crystal & space group & case & theory & remark & result \\
\hline
adsorbate-free Ru (0001) facet & - & C atom (bonded to H and 2 C, and to Ru of the surface; C-C 1.44 Å, C-surface Ru 2.17 Å; one of 2 alike) of intact adsorbed PhSH, coverage 0.99 × 10¹⁴ cm⁻² & r2SCAN on r2SCAN+rVV10 geometries & at best metastable, as a reacted form is lower & atoms-in-molecules (AIM) charge on C in the ground state -0.06 e; net Bader charge of the core-ionized carbon atom, core-hole charge included -1.24 e; core-hole-induced increase in the adsorbate's Bader electron count (overestimates CT) 0.87 \\
α-cristobalite SiO2(101) with 4.9 single silanols per nm² & - & C atom (in C6H15HfO3; bonded to 3 H and C; one of 4 alike) of the adsorbed product of the step O-Hf(OiPr)3* + H2O → O-Hf(OH)(OiPr)2* + iPrOH (earlier: Hf(OiPr)4 monomer binds at O-H and loses OiPr as iPrOH), coverage 0.61 per nm² & r2SCAN on r2SCAN+rVV10 geometries & the product may have lower forms & atoms-in-molecules (AIM) charge on C in the ground state 0.02 e; net Bader charge of the core-ionized carbon atom, core-hole charge included -1.10 e; core-hole-induced increase in the adsorbate's Bader electron count (overestimates CT) 0.07; range of initial-state C 1s core-level shifts among like atoms (max − min) 0.51 eV \\
alpha-Al2O3 & R-3c & C on Al's site next to C on O's site, charge -3, atom: C with 1 C at 1.25 Å and 1 Al at 2.06 Å, part of the defect & r²SCAN & - & QTAIM atomic charge of C in the ground state -0.94 e \\
clean (100) surface of silicon with p(2×2) ordering of buckled dimers & - & C atom (bonded to H and 2 C) of intact adsorbed hexafluoroacetylacetone (enol), coverage 0.85 × 10¹⁴ cm⁻² & r2SCAN on r2SCAN+rVV10 geometries & - & atoms-in-molecules (AIM) charge on C in the ground state -0.16 e \\